First-principles data

When Ca substituting for La in LaAlO3 (Imma) (25% Ca) is calculated with DFT (PBEsol) (remark: doubtful), the M_tot per cell is 0.129 μB and the largest single-site spin moment (m_max) is 0.014 μB.

We ran DFT (PBEsol) on Ga at the Ti position in titanium dioxide-II (Pbcn) (25% Ga doping) and found that its M_tot per cell is 1 μB and its largest single-site spin moment (m_max) is 0.319 μB.

When Nb substituting for Hf in anatase HfO2 (I41/amd) (1 in 10) is calculated with revPBE, the M_tot per cell is 1 μB and the largest single-site spin moment (m_max) is 0.711 μB.

We ran WC on Sb at the Mo position in MoWS4 (P-6m2) (1-in-4 replacement) (remark: doubtful) and found that its M_tot per cell is 0.176 μB and its largest single-site spin moment (m_max) is 0.034 μB.

We ran DFT (PBE) on Ge substituting for Mn in a sheet of MnBi2Te4 (1 in 4) and found that its M_tot per cell is 15 μB and its largest single-site spin moment (m_max) is 4.091 μB.

We ran DFT-LDA on a neutral Ga vacancy in ScZnGaO4 (R3m) (periodic cell with 28 atoms) and found that its M_tot per cell is 2.999 μB and its largest single-site spin moment (m_max) is 0.256 μB.

We ran DFT-LDA on Pb at the In position in InGa2AlO6 (R3) (1-in-4 replacement) and found that its M_tot per cell is 0.926 μB and its largest single-site spin moment (m_max) is 0.204 μB.

When a neutral Li interstitial in CdCl2-type NiI2 (R-3m) (24-atom cell) is calculated with vdW-DF-cx (remark: doubtful), the M_tot per cell is 0.000 μB and the largest single-site spin moment (m_max) is 1.170 μB.